Simulation summary

Q: What does r2SCAN+rVV10 with HSE06 band edges give for a La substitutional on Sr (La_Sr) in ordered SrSe0.25S0.75 (#12) (4i site at (0.13, 0, 0.38), under the growth conditions most favorable for the defect)?
A: The formation energy at the VBM for charge state +1 is -2.53 eV and the formation energy at the VBM for charge state 0 is 0.69 eV.

Q: What does r2SCAN with HSE06 band edges give for Se on As's site in AuAsOS (P21) (site 2a at 0.45 0.39 0.7, in the growth that favours it most)?
A: The formation energy at the VBM for charge state +1 is 0.85 eV, the formation energy at the VBM for charge state 0 is 1.54 eV and the formation energy at the VBM for charge state -1 is 3.06 eV.

Q: What does r2SCAN with HSE06 band edges give for a Li vacancy (V_Li) in WLi4O5 (#2) (Wyckoff 1f, x = 0.5, y = 0, z = 0.5, most favourable chemical potentials for this defect)?
A: The formation energy at the VBM for charge state +1 is 1.47 eV, the formation energy at the VBM for charge state 0 is 1.90 eV and the formation energy at the VBM for charge state -1 is 3.23 eV.

Task: estimate the r2SCAN with HSE06 band edges result for a Be substitutional on B (Be_B) in Ca3SbBO3 (#194) (at the chemical potential limit most favorable to the defect) (remark: further charges may be stable).
Answer: formation energy at the VBM for charge state 0 1.44 eV and formation energy at the VBM for charge state -1 1.91 eV

Q: What does r2SCAN+rVV10 with HSE06 band edges give for a Rh vacancy (V_Rh) in RhTe6I3 (#167) (in equilibrium with the host's decomposition products) (remark: further charges may be stable)?
A: The formation energy at the VBM for charge state +3 is 1.06 eV, the formation energy at the VBM for charge state +2 is 1.33 eV, the formation energy at the VBM for charge state +1 is 0.68 eV and the formation energy at the VBM for charge state -1 is 2.29 eV.

Task: estimate the r2SCAN with HSE06 band edges result for a Te substitutional on Sb (Te_Sb) in lapieite (NiCuSbS3) (at the chemical potential limit most favorable to the defect).
Answer: formation energy at the VBM for charge state +1 0.24 eV and formation energy at the VBM for charge state 0 1.47 eV

Q: What does r2SCAN with HSE06 band edges give for a Mg substitutional on Cu (Mg_Cu) in Cu2SrO2 (#141) (at the chemical potential limit most favorable to the defect) (remark: further charges may be stable)?
A: The formation energy at the VBM for charge state +1 is 0.89 eV and the formation energy at the VBM for charge state -1 is 6.07 eV.

Q: What does r2SCAN with HSE06 band edges give for Cr on Ga's site in GaAlO3 (Pna21) (site 4a at 0.18 0.15 0, in the growth that favours it most)?
A: The formation energy at the VBM for charge state +3 is -2.85 eV, the formation energy at the VBM for charge state +2 is -2.29 eV, the formation energy at the VBM for charge state +1 is -1.14 eV, the formation energy at the VBM for charge state 0 is 1.46 eV and the formation energy at the VBM for charge state -1 is 5.98 eV.

Q: What does r2SCAN with HSE06 band edges give for Mg on Sc's site in ScGa3N4 (Cm) (in the growth that favours it most) (remark: further charges may be stable)?
A: The formation energy at the VBM for charge state +1 is 1.37 eV, the formation energy at the VBM for charge state 0 is 0.90 eV and the formation energy at the VBM for charge state -1 is 1.67 eV.

Task: estimate the r2SCAN with HSE06 band edges result for an As substitutional on Ge (As_Ge) in alpha-PbO2-type GeO2 (#60) (at the chemical potential limit most favorable to the defect) (remark: further charges may be stable).
Answer: formation energy at the VBM for charge state +1 -2.22 eV and formation energy at the VBM for charge state -1 5.63 eV

Task: estimate the r2SCAN with HSE06 band edges result for Ti on Ta's site in Cu6TaNbSe8 (F-43m) (in the growth that favours it most) (remark: further charges may be stable).
Answer: formation energy at the VBM for charge state -1 0.82 eV

Task: estimate the r2SCAN+rVV10 with HSE06 band edges result for a Te vacancy (V_Te) in Cd3Te2Se (#9) (Wyckoff position 4a at (0.38, 0.25, 0.64), chemical potentials most favourable to the defect) (remark: further charges may be stable).
Answer: formation energy at the VBM for charge state +2 0.09 eV, formation energy at the VBM for charge state +1 1.33 eV and formation energy at the VBM for charge state 0 1.70 eV

Q: What does r2SCAN with HSE06 band edges give for interstitial Li in diamond cubic Si (Fd-3m) (in the growth that favours it most)?
A: The formation energy at the VBM for charge state +1 is -0.21 eV and the formation energy at the VBM for charge state 0 is 0.91 eV.

Q: What does r2SCAN+rVV10 with HSE06 band edges give for Ag vacancy in AgZn2AlTe4 (I-42m) (in the growth that favours it most)?
A: The formation energy at the VBM for charge state 0 is 0.86 eV and the formation energy at the VBM for charge state -1 is 0.92 eV.

Task: estimate the r2SCAN with HSE06 band edges result for a Si substitutional on Al (Si_Al) in ordered Ga0.25Al0.75P (#215) (at the chemical potential limit most favorable to the defect).
Answer: formation energy at the VBM for charge state +1 -1.23 eV, formation energy at the VBM for charge state 0 0.93 eV and formation energy at the VBM for charge state -1 3.94 eV

Q: What does r2SCAN+rVV10 with HSE06 band edges give for a S-on-Sn antisite defect (S_Sn) in SnZrS3 (#62) (at the chemical potential limit most favorable to the defect) (remark: further charges may be stable)?
A: The formation energy at the VBM for charge state +2 is 1.42 eV, the formation energy at the VBM for charge state +1 is 1.83 eV and the formation energy at the VBM for charge state 0 is 2.11 eV.

Task: estimate the r2SCAN with HSE06 band edges result for a Ga substitutional on Ge (Ga_Ge) in Ca3Ge4 (#176) (Wyckoff position 6h (0.37, 0.06, 0.25), at the chemical potential limit most favourable to the defect).
Answer: formation energy at the VBM for charge state +1 0.50 eV, formation energy at the VBM for charge state 0 0.40 eV and formation energy at the VBM for charge state -1 0.73 eV

Q: What does r2SCAN with HSE06 band edges give for a Pm substitutional on Mg (Pm_Mg) in fluoborite (Mg3BO3F3) (at the chemical potential limit most favorable to the defect) (remark: further charges may be stable)?
A: The formation energy at the VBM for charge state +1 is -2.87 eV.

Task: estimate the r2SCAN with HSE06 band edges result for a Te-on-Se antisite defect (Te_Se) in ordered BeTe0.5Se0.5 (#122) (at the chemical potential limit most favorable to the defect).
Answer: formation energy at the VBM for charge state 0 0.09 eV

Q: What does r2SCAN+rVV10 with HSE06 band edges give for a Mg substitutional on Ga (Mg_Ga) in Al2GaSb3 (#9) (at the chemical potential limit most favorable to the defect)?
A: The formation energy at the VBM for charge state 0 is 0.95 eV and the formation energy at the VBM for charge state -1 is 0.98 eV.

Task: estimate the r2SCAN+rVV10 with HSE06 band edges result for a N substitutional on O (N_O) in Bi2WO10Te2 (#15) (8f (0.22, -0.0, 0.45), growth conditions giving the lowest defect formation energy).
Answer: formation energy at the VBM for charge state +3 0.61 eV, formation energy at the VBM for charge state +2 1.07 eV, formation energy at the VBM for charge state 0 3.91 eV and formation energy at the VBM for charge state -1 5.04 eV

Task: estimate the r2SCAN+rVV10 with HSE06 band edges result for an O substitutional on P (O_P) in ordered InAs0.75P0.25 (#25) (at the chemical potential limit most favorable to the defect).
Answer: formation energy at the VBM for charge state +1 1.21 eV, formation energy at the VBM for charge state 0 1.84 eV and formation energy at the VBM for charge state -1 2.96 eV

Q: What does r2SCAN+rVV10 with HSE06 band edges give for a F substitutional on Te (F_Te) in Y2TeSe2 (#71) (at the chemical potential limit most favorable to the defect)?
A: The formation energy at the VBM for charge state +1 is 0.10 eV and the formation energy at the VBM for charge state 0 is 2.21 eV.

Task: estimate the r2SCAN with HSE06 band edges result for interstitial Pt in β-PtO2 (Pnnm) (in equilibrium with the phases into which the crystal would decompose) (remark: further charges may be stable).
Answer: formation energy at the VBM for charge state +4 3.79 eV, formation energy at the VBM for charge state +3 3.40 eV and formation energy at the VBM for charge state +2 2.96 eV